Calculated properties

crystal & space group & functional & remark & electron band mass [m₀] \\
\hline
CdTiTeO6 & P312 & mTASK & - & 0.66 \\
CdPb$_{3}$Se$_{2}$Te$_{2}$ & R3m & r2SCAN & - & 0.21 \\
ordered Al$_{0.5}$Ga$_{0.5}$Se$_{0.5}$S$_{0.5}$ & Pm & BLYP+D3(BJ) & doubtful & 0.44 \\
ordered In$_{0.2}$Al$_{0.8}$N & I-4m2 & r²SCAN+D3(BJ) & - & 0.32 \\
ordered HgAl$_{1.5}$Ga$_{0.5}$Se$_{2}$ & Cm & r2SCAN & doubtful & 0.33 \\
SnSr$_{2}$S$_{3}$ & C2/c & PBEsol & doubtful & 0.56 \\
Ti$_{2}$HfSiC$_{4}$ & P3m1 & TM & - & 0.67 \\
CdAt$_{2}$ & I-42d & PBEsol & - & 0.15 \\